We ran HSE06 hybrid DFT on a (0 0 1) slab of monoclinic RhPt2Bi4 intermetallic in C2/m (6.1 Å slab) (remark: doubtful) and found that its N(E) within ~0.2 eV of E_F is 0.532 states/eV per atom.
When a (0 1 0) slab of orthorhombic yttrium scandium nitride (Y2ScN3) in Immm (9.5 Å slab) is calculated with DFT-LDA (remark: doubtful: the gap is so narrow that the bands may be crossed or inverted), the calculated bandgap is 0.11 eV.
When Ge substituting for Si in Sc3SiTe2 in C2/m (1 in 6) is calculated with DFT (PBEsol), the N(E) within ~0.4 eV of E_F is 0.396 states/eV per atom.
We ran DFT-LDA on the point defect Sb_In (q = 0) (site 1 of 3) in monoclinic Al3 In3 P5 Sb1 in Cm (supercell of 36 atoms) and found that its calculated largest E_g near the Fermi energy is 0.572 eV and its calculated energy gap between occupied and unoccupied states is 0.572 eV.